Calculated properties

compound & case & theory & remark & result \\
\hline
interstitial F in amorphous In-Ga-Zn oxide (In:Ga:Zn = 10:1:1) & at a site where it rests at charge -1 as a fluoride ion, with F bonded to In at 2.26 Å, In at 2.31 Å, Fermi level at the conduction band minimum, against ½F2 & HSE06 (relaxed in HSE06) & a learned potential made the glass; not checked against measurements; one site in one model; the glass itself moved as HSE06 relaxed it & formation energy (charge -1) -3.39 eV \\
CHNH adsorbate on a Ni/Si-terminated NiSi(010) slab (bulk axes b < a < c) & - & RPBE//rev-vdW-DF2 & the same calculation in rev-vdW-DF2 missed its lab check & formation energy (against CH4(g), NH3(g) and H2(g)) 1.45 eV \\
adsorbed SiI$_{2}$N(C(CH$_{3}$)(NCH(CH$_{3}$)$_{2}$))(CH(CH$_{3}$)$_{2}$) on CoSi(100) (Co/Si termination) & - & optB88-vdW//rev-vdW-DF2 & the same calculation in rev-vdW-DF2 missed its lab check; some starts fell apart, so it may be short-lived & formation energy (against CH4(g), NH3(g), SiH4(g), HI(g) and H2(g)) 1.89 eV \\
SiH$_{2}$Cl adsorbed on the Ti-precovered Si-terminated C54-TiSi$_{2}$(111) surface (17.6 Ti/nm²) & surface cell area 1.36 nm² & rev-vdW-DF2 & this method missed its lab check on clean surfaces; the program warned about an electronic state; an adsorbed state may be short-lived & formation energy (against SiH4(g), HCl(g) and H2(g)) -3.48 eV; change in adsorption energy from the clean surface (positive if weaker) -2.13 eV \\
H interstitial near the Si(110) interface with SiO$_{2}$ & 1.5 Å into the Si from interface 1, bonded to 2 Si at charge +1, bonded to 1 Si at charge -1, Fermi level at the VBM of Si, against H2 molecules & DFT-r2SCAN & one site in one model; its depth differs with its charge; not checked against measurements & formation energy (charge -1) 2.12 eV \\
CH3N(CH2)CH2 adsorbed on Al/Rh-terminated RhAl(110) & - & optB88-vdW//rev-vdW-DF2 & the same calculation in rev-vdW-DF2 missed its lab check & formation energy (against CH4(g), NH3(g) and H2(g)) 2.52 eV \\
CH$_{3}$CCCCH$_{2}$(ads) on Mo(110) & - & r2SCAN+rVV10//rev-vdW-DF2 & the same calculation in rev-vdW-DF2 missed its lab check & formation energy (against CH4(g) and H2(g)) 4.00 eV \\
surface-bound Ti(N(CH$_{3}$)$_{2}$)Cl$_{2}$ on TiN(100) with mixed nitrogen–titanium termination & - & rev-vdW-DF2 & this method missed its lab check & formation energy (against Ti(s), CH4(g), NH3(g), HCl(g) and H2(g)) -3.50 eV \\